Simulation summary

PBEsol on HSE06 geometries run on beta-gallium oxide, F_O–Mg_Ga pair, charge +1, spin 1/2, on the O site with 3 Ga at a mean 1.91 Å and the Ga site with 6 O at a mean 2.00 Å, about C1 symmetry, nucleus: Mg with 5 O at 1.96 to 2.13 Å and 1 F at 2.11 Å, part of the defect, 2.13 Å from the atom with the most spin finished: ²⁵Mg quadrupolar coupling constant C_Q = -8.84 MHz, net spin within the atom's Voronoi cell = -0.003 electrons
r2SCAN on HSE06 geometries run on cubic magnesium oxide [No. 225], point defect Cr_Mg, charge 0, spin 2, about D4h symmetry, nucleus: Mg with 6 O at 2.05 to 2.11 Å, 4.23 Å from the atom with the most spin, mean of 4 alike finished: ²⁵Mg quadrupolar coupling constant C_Q = -3.17 MHz, net spin within the atom's Voronoi cell = 0.004 electrons